First-principles data

Ba₄Zr₃O₁₀ [I4/mmm, No. 139] (8 GPa) was studied in DFT-PBEsol (remark: doubtful), where its hole mass (harmonic mean over directions) equals 1.861 m_e.
Within rVV10, NiPtO₄ [P3̄m1, No. 164] (remark: doubtful: the gap is so narrow that the bands may be inverted) is found to have a hole mass (harmonic mean over directions) of 2.333 m_e.